With DFT-PBEsol, we obtain for AgCuAl2O4 in P-6m2, No. 187 (ε_biax = +0.5% in the (0001) plane) a computed minimum direct band gap of 1.989 eV. With HSE06+D3(BJ), we obtain for MgAcGeBr in R-3m, No. 166 (under 1.5 GPa) a computed minimum direct band gap of 1.481 eV. With hybrid DFT (HSE06), we obtain for Ti2ZrNi4Sb4 in I-42m, No. 121 (+1.5% [100]/[001] shear strain) a computed minimum direct band gap of 1.369 eV, an E(ε) − E(0) of 0.872 meV/atom and a shear stress of 0.996 GPa. Calculations on RbO3Cl in P21/m, No. 11 with PBE0-1/3 yield a computed minimum direct band gap of 9.119 eV.